BLYP gives the (100) face of BaZn2Sb2 (No. 129) (12.6 Å slab) an electron work function of 3.36 eV.

hybrid DFT (HSE06) predicts that the (110) surface of Ba2EuReO6 (Fm-3m) (8.9 Å film) (remark: not the ground state) has a net spin moment of 0.80 μB per atom.

DFT (PBEsol) gives a neutral Ni vacancy defect (VNi) (next to 12 Ni) in CoNi7 (No. 225) (32-atom simulation cell) an average displacement of first-nearest-neighbor atoms away from the defect site of -0.027 Å and a maximum host-atom displacement Δr_max of 0.027 Å.

DFT (r2SCAN) gives CsInBr2 (No. 15) a CBM effective mass of 0.71 m_e.

DFT (PBEsol) gives a neutral B vacancy (3-fold site) in CsB3H8 (Cmcm) (72-atom cell) a computed largest energy gap near the Fermi level of 4.239 eV and a computed energy of the lowest unoccupied state relative to the highest occupied state of 0.444 eV.

WC gives the (010) surface of Y2PdGe (Amm2) (5.8 Å film) (remark: doubtful: it includes the strain energy of another functional's geometry) a surface energy γ of 1.61 J/m^2.

sX-LDA gives CsMgI3 (No. 194) a computed VBM–CBM gap of 3.59 eV. Experiment gives it a band gap of 4.8 eV (CsNiCl3 type, approximate value).

DFT (r2SCAN) gives the (10-10) face of Ti3Ir2In3 (No. 189) (19.0 Å slab) a surface energy γ of 1.87 J/m^2.

DFT (r2SCAN) gives the (11-20) face of Nb2V2CN3 (No. 156) (4.3 Å slab) a density of electronic states g(E) within roughly 0.2 eV on either side of the Fermi level of 0.717 states/eV per atom.

BEEF-vdW predicts that Ba2MgCd (P4/mmm) has a S-wave velocity of the polycrystalline material of 1.627 km s⁻¹ and a Debye characteristic temperature from elastic data of 156.6 K.

HSE06+D3(BJ) gives a neutral Sn vacancy defect (VSn) (site 1 of 3) in ordered Sn0.75Ge0.25S0.25Se1.75 (No. 156) (48-atom supercell, referenced to the pure elements) (remark: doubtful: it includes the strain energy of another functional's geometry) an E_f of 3.15 eV.

AM05 gives the (11-20) face of NaCuBrI (No. 156) (10.8 Å slab) a surface energy γ of 0.10 J/m^2.